We ran r²SCAN on the (11-20) surface of GeSi2 [P3m1] (7.8 Å film, hydrogen-capped) and found that its ionization energy is 4.8 eV.
We ran PET-OMat-S (machine-learned potential) on GeSi₂C₂Sn [#8] (remark: without LO-TO splitting) and found that its highest zone-center phonon frequency is 754 cm-1.
When BaPtSb [#187] is calculated with LDA+SOC (remark: doubtful), the density of states within about 0.4 eV of the Fermi level is 0.591 states/eV per atom.
When rock-salt europium monosulfide is calculated with GGA-PBE, the lattice constant a is 5.835 Å. Experiment gives it a = 5.968 Å.
We ran GGA-PBE on the (1 1 0) face of RuRhAl₂ [#123] (6.4 Å thick layer) and found that its surface energy is 2.1 J/m2.
We ran GGA-PBEsol on tantalum digermanide [#153] and found that its density of states within about 0.4 eV of the Fermi level is 0.325 states/eV per atom.
We ran GGA-PBEsol on a W-for-Mo substitution in molybdenum mononitride [#38] (doped with 6.25% tungsten and biaxially strained by -3% in the (101̄0) plane) and found that its density of states within about 0.4 eV of the Fermi level is 0.512 states/eV per atom.
When Ta₃Al₂SiC₅ [#1] is calculated with MACE-MPA-0 (machine-learned potential), the shear modulus (Hill average) is 75.39 GPa, the Young's modulus (Hill average) is 196.9 GPa and the highest zone-centre vibration of the computed cell is 588.4 cm⁻¹.